DFT results

Compound, Symmetry, Case, Functional, Remark, Result
Magnéli phase Ti₉O₁₇, -, under biaxial strain of -2% in the (010) plane, DFT-PBEsol, -, electronic density of states near the Fermi level (within about 0.4 eV) 0.462 states/eV per atom; strain energy 9.415 meV per atom; avg. in-plane stress (+ = tension) -7.558 GPa
ZnAuAg₃ intermetallic, #1, -, N12, -, electronic density of states near the Fermi level (within about 0.4 eV) 0.262 states/eV per atom
Ni₅InCu₄Bi₂ intermetallic, #8, -, DFT-PBEsol, -, electronic density of states near the Fermi level (within about 0.4 eV) 0.580 states/eV per atom
Sr2YScAg4Zn4, C2/m, -, DFT-HSE06, -, electronic density of states near the Fermi level (within about 0.4 eV) 0.645 states/eV per atom
lutetium bromide (Lu₂Br₅), #11, uniaxial strain ∥ [010]: -3%, r²SCAN+SOC, "doubtful: the average over energy may be far from the value at the Fermi level itself, and can even change the other way", electronic density of states near the Fermi level (within about 0.4 eV) 0.353 states/eV per atom
Ag6Pd2Sn3Sb, Pmm2, -, DFT (LDA), -, electronic density of states near the Fermi level (within about 0.4 eV) 0.440 states/eV per atom
Nb₆ZrC₂N₅, #44, -, TM, -, electronic density of states near the Fermi level (within about 0.4 eV) 0.425 states/eV per atom
Ca₃La₆BC₂Ga₃, #12, -, DFT-PBEsol, -, electronic density of states near the Fermi level (within about 0.4 eV) 0.933 states/eV per atom
V9Se8, P1, -, OFR2, -, electronic density of states near the Fermi level (within about 0.4 eV) 0.646 states/eV per atom
Sr₂CaLaNi₈ intermetallic, #160, -, DFT-PBEsol, -, electronic density of states near the Fermi level (within about 0.4 eV) 0.753 states/eV per atom
TiNb₂WCo₂ intermetallic, #107, under biaxial strain of -1.5% in the (001) plane, DFT-r2SCAN, -, electronic density of states near the Fermi level (within about 0.4 eV) 1.043 states/eV per atom; strain energy 8.188 meV per atom; avg. in-plane stress (+ = tension) -5.987 GPa
Mn3Pt7, C2/m, no spin, BEEF-vdW, -, electronic density of states near the Fermi level (within about 0.4 eV) 1.673 states/eV per atom
NiBi2O6, P42/mnm, no spin, DFT-r2SCAN, -, electronic density of states near the Fermi level (within about 0.4 eV) 0.418 states/eV per atom
Pb₃Sn₃C₄Ge₂, #25, -, DFT-HSE06, -, electronic density of states near the Fermi level (within about 0.4 eV) 0.099 states/eV per atom
Sn₄Si₇C, #156, -, r²SCAN+SOC, -, electronic density of states near the Fermi level (within about 0.4 eV) 0.118 states/eV per atom
Nb₅Ir₇ intermetallic, #25, uniaxial strain ∥ [010]: -2.4%, DFT-PBEsol, -, electronic density of states near the Fermi level (within about 0.4 eV) 0.796 states/eV per atom; strain energy 11.71 meV per atom; σ_uniaxial (tensile > 0) -10.36 GPa
Ta2WO8, Cm, -, DFT (LDA), -, electronic density of states near the Fermi level (within about 0.4 eV) 0.068 states/eV per atom
Pb₇Si₂C₃, #8, -, OFR2, -, electronic density of states near the Fermi level (within about 0.4 eV) 0.302 states/eV per atom
VMnFeMg intermetallic, #215, -, r²SCAN+rVV10, doubtful, electronic density of states near the Fermi level (within about 0.4 eV) 0.618 states/eV per atom; spin polarisation near the Fermi level -17.18 %; largest on-site spin moment 3.575 μ_B; energy relative to the ordered F-43m structure -30.97 meV per atom
aluminum indium antimonide (AlIn₂Sb₃), #44, uniaxial strain ∥ [100]: -1%, DFT-HSE06, -, electronic density of states near the Fermi level (within about 0.4 eV) 0.288 states/eV per atom
LaY2O4, Cmcm, on the lattice of LaSc2O4, DFT-PBEsol, -, electronic density of states near the Fermi level (within about 0.4 eV) 0.205 states/eV per atom; G_H 85.36 GPa; isotropic Young's modulus in the Voigt–Reuss–Hill (VRH) scheme 232.3 GPa; VRH Poisson's ratio 0.361; longitudinal wave velocity of the polycrystalline aggregate 7.352 km s⁻¹; v_t (polycrystal) 3.430 km s⁻¹
UGe3, Pm-3m, -, WC, -, electronic density of states near the Fermi level (within about 0.4 eV) 1.097 states/eV per atom
NbW2MoS8, Pmm2, -, r²SCAN+D3(BJ), -, electronic density of states near the Fermi level (within about 0.4 eV) 0.264 states/eV per atom
Y₃ScPt₄Ag₄ intermetallic, #8, -, DFT-HSE06, -, electronic density of states near the Fermi level (within about 0.4 eV) 0.404 states/eV per atom
copper zinc oxide (Cu₂ZnO₄), #227, -, DFT-PBEsol, -, electronic density of states near the Fermi level (within about 0.4 eV) 0.547 states/eV per atom; spin polarisation near the Fermi level 16.99 %; largest on-site spin moment 0.770 μ_B; E − E(I41/a) 15.97 meV per atom
CaLaAuGa intermetallic, #131, -, DFT-PBEsol, -, electronic density of states near the Fermi level (within about 0.4 eV) 0.647 states/eV per atom
YCoNi₃Sn₆ intermetallic, #8, under biaxial strain of -1% in the (001) plane, DFT-PBEsol, -, electronic density of states near the Fermi level (within about 0.4 eV) 0.574 states/eV per atom; strain energy 1.170 meV per atom; avg. in-plane stress (+ = tension) -1.063 GPa
hafnium zirconium titanium nitride (HfZr₂TiN₄), #47, -, DFT-r2SCAN, -, electronic density of states near the Fermi level (within about 0.4 eV) 0.349 states/eV per atom
PdCu₃Au₃In₅ intermetallic, #156, -, DFT (LDA), -, electronic density of states near the Fermi level (within about 0.4 eV) 0.351 states/eV per atom
Ni6PtGe4, P3m1, +4.5% shear strain between [11-20] and [0001], LAK, -, electronic density of states near the Fermi level (within about 0.4 eV) 0.550 states/eV per atom
ordered SnS₁.₂Te₀.₈, #156, -, r²SCAN+rVV10, -, electronic density of states near the Fermi level (within about 0.4 eV) 0.246 states/eV per atom
Co₄Ba₄SiGe₃, #107, -, N12, -, electronic density of states near the Fermi level (within about 0.4 eV) 0.792 states/eV per atom